Calculated properties

According to transition-state theory on r2SCAN+rVV10, the etch step (*Ge)(*GeH)GeF2 → the surface without it + GeF2(g) (GeF2 leaving; once the site has reacted with 1 HF) on Ge(110) with a single hydrogen atom chemisorbed on each first-layer germanium atom (supercell cross-section 1.36 nm²) (remark: this method missed its lab check on barriers) has a decadic logarithm of the rate coefficient in s⁻¹ for passage over the barrier at 25 °C of -12.9, a decadic logarithm of the rate coefficient in s⁻¹ for passage over the barrier at 250 °C of -1.3 and a decadic logarithm of the rate coefficient in s⁻¹ for passage over the barrier at 600 °C of 4.9.
According to rev-vdW-DF2, the band of the O-H stretch of hydrogen-bonded OH bonded to Si (the lower in wavenumber of 2 such; one mode per cell) at the reacting site before the step Zr-O-H* + HfCl4 → Zr-O-HfCl3* + HCl (earlier: ZrCl4 binds at O-H and loses Cl as HCl, then H2O replaces the grafted group's Cl with OH, releasing HCl (three times)) on α-cristobalite SiO2(101) with 4.9 single silanols per nm² (1.6 nm² cell) has a mean bond length ⟨r⟩ of the stretching bonds of 0.997 angstrom.
According to GGA-PBEsol, layered hexagonal phase of GaN containing magnesium at 16.7% and silicon at 16.7% of the cation sites, constrained to stay flat (film constrained in plane to the (0001) net of the wurtzite phase, equibiaxial strain +2%, alloy modeled by one Ga₃₂Mg₈Si₈N₄₈ SQS) (remark: not checked against measurements) has a relative energy with respect to the wurtzite film of 405.1 meV per formula unit.
At the DD-PBE0 on HSE06 geometries level, the F-Y pair (F(O)–Y(Hf)) in HfSiO₄ (I4₁/amd, no. 141) (charge +1, spin 1/2, about Cs symmetry, nucleus: O with 1 Si at 1.69 Å, 1 Hf at 2.27 Å and 1 Y at 2.45 Å, with the most spin) shows an isotropic hyperfine parameter a for ¹⁷O of -47.4 MHz, a ¹⁷O anisotropic hfi parameter (A∥ − a)/2 of -114 MHz, a C_Q(¹⁷O) of -12.5 MHz and an atomic spin population (Voronoi partitioning) of 0.745 electrons.
According to DD-PBE0 on HSE06 geometries, a Co-on-Al substitution in 2H-AlN (charge 0, spin 2, about Cs symmetry, nucleus: Al with 4 N at 1.89 to 1.91 Å, 3.06 Å from the atom with the most spin) has a ²⁷Al quadrupolar coupling constant of 2.80 MHz and an atomic spin population (Voronoi partitioning) of 0.010 electrons.
At the r²SCAN level, the F_O defect in a-In-Ga-Zn-O with a cation ratio of In:Ga:Zn = 3:1:2 (n-type limit (E_F at the CBM), ½F₂ and ½O₂ reservoirs, O site with pre-defect bonds to In of 2.08, 2.16, 2.20 and 2.28 Å) (remark: a learned potential made the glass; not checked against measurements; one site in one model) shows a formation energy at charge +1 of -0.92 eV.
At the LAK with a full core hole on r2SCAN geometries level, an O atom (neighbours Ga at 1.90 Å (which has 4 O), Ga at 1.99 Å (5 O), In at 2.14 Å (6 O), In at 2.60 Å (5 O); 2.51 Å from the defect) at an O vacancy (charge 0; the missing O was bonded to 1 In and 2 Ga; nearest metals Ga at 1.3 Å, In at 1.9 Å, Ga at 2.0 Å, Zn at 3.3 Å and Ga at 3.4 Å) in a-In–Ga–Zn–O with cation ratio In:Ga:Zn = 1:4:1 (convolved with a 1 eV broadening function, energies calibrated on the observed peak of ZnO) (remark: not checked against measurements; a learned potential made the glass) shows an O K-edge absorption intensity at the top of peak 1 of 4 (as a cross section) of 1.31 Mb, a cross section at the 2nd of 4 maxima in the O K-edge NEXAFS of 0.52 Mb, an O K-edge absorption cross section at the 3rd of 4 peaks of 0.54 Mb and an O K-edge absorption cross section at the 4th of 4 peaks of 0.62 Mb.
At the optB88-vdW//rev-vdW-DF2 level, the reaction Ti(CH3)2Cp2* → Ti(CH3)Cp2* + CH3* on Si/Ti-terminated C54-TiSi2(131) (axes a < b < c) (remark: the same calculation in rev-vdW-DF2 missed its lab check; the barrier may be too low, as DFT didn't follow the whole path) shows an activation energy from the adsorbed reactant of 0.39 eV and a transition-state level on the energy profile, with the gas-phase reactant as zero of -1.56 eV.